Computed values

Within GGA-PBEsol, Hf5N3Ti2 in No. 166 is found to have a V/N of 14.9 Å3/atom.

Within GGA-PBEsol, Ir2AgCu3Al2 in R3m (-2% biaxial strain in the (0001) plane) is found to have a V/N of 12.9 Å3/atom.

Within r²SCAN, O6Rh2Sr in No. 162 (remark: doubtful) is found to have a V/N of 13.8 Å3/atom.

AgBiCsRb in No. 40 was studied in GGA-PBEsol, where its V/N equals 40.4 Å3/atom.

Bi2Np in No. 64 was studied in r²SCAN, where its V/N equals 31.3 Å3/atom.

Ag7Co in No. 225 was studied in HSE (remark: not the ground state), where its V/N equals 17.2 Å3/atom.

Within PET-OMat-S (machine-learned potential), FeHgLa2O6 in No. 148 is found to have a V/N of 14.1 Å3/atom.

Fe6NiPt in No. 225 (+1.5% biaxial strain in the (110) plane) was studied in EAM (force field), where its V/N equals 11.6 Å3/atom.

h-ZrRuP in P-62m was studied in GGA-PBEsol, where its V/N equals 14.9 Å3/atom.

Cu4Ag3In3Sn2 in R3m was studied in GGA-PBEsol, where its V/N equals 19.3 Å3/atom.

Within GGA-PBEsol, BFe6Si2 in No. 189 is found to have a V/N of 10.4 Å3/atom.

Within EAM (force field), NiTa7 in No. 139 (at 4.5 GPa) is found to have a V/N of 16.7 Å3/atom.